Simulation summary

Within r²SCAN+rVV10, RuWO6 (space group P21) is found to have an enthalpy of formation of -1.6 eV per atom.

Within r2SCAN, Sr2Cu2IrO5 (space group I4/mmm) is found to have an enthalpy of formation of -1.6 eV per atom.

Within r2SCAN, CuS2 (space group C2/m) is found to have an enthalpy of formation of -0.2 eV per atom.

Mn2CrTe3 (space group Ibam) was studied in r2SCAN, where its enthalpy of formation equals -0.4 eV per atom.

Within r²SCAN+U+rVV10, Zn2MnSnO6 (space group P1) is found to have an enthalpy of formation of -1.8 eV per atom.

Within r2SCAN, YAu3O6 (space group R-3m) is found to have an enthalpy of formation of -1.0 eV per atom.

Within PBEsol, AlTiMo3N6 (space group P6322) is found to have an enthalpy of formation of -1.0 eV per atom.

TaMoCo4ZnGa (space group P4/mmm) was studied in r2SCAN, where its enthalpy of formation equals -0.2 eV per atom.

Within r²SCAN+rVV10, Y2ZnNiSe5 (space group Cmc21) is found to have an enthalpy of formation of -1.4 eV per atom.

BiP4 (space group Amm2) (no spin) was studied in r²SCAN+rVV10, where its enthalpy of formation equals 0.0 eV per atom.

Within r2SCAN, Pd3C2 (space group P-31m) is found to have an enthalpy of formation of 0.1 eV per atom.

Rb2ZnSb2Te5 (space group P21/m) was studied in HSEsol, where its enthalpy of formation equals -0.6 eV per atom.

KLi6Ni2N3 (space group P-3m1) was studied in r2SCAN, where its enthalpy of formation equals -0.3 eV per atom.

Nd2Tb4O8(O2) (space group C2/m) was studied in r2SCAN, where its enthalpy of formation equals -3.5 eV per atom.

Within r²SCAN+rVV10, Mg3O2(SeO3) (space group P-1) is found to have an enthalpy of formation of -2.3 eV per atom.

Y3NiHfN5 (space group R3m) was studied in r2SCAN, where its enthalpy of formation equals -1.4 eV per atom.